Simulation summary

formula	case	functional	remark	enthalpy of mixing from the two-dimensional end members AlN and GaN of the same structure type [meV/atom]
Al3GaN4	two-dimensional crystal	PBEsol	doubtful: the cell and its end members may not have kept one structure	2.848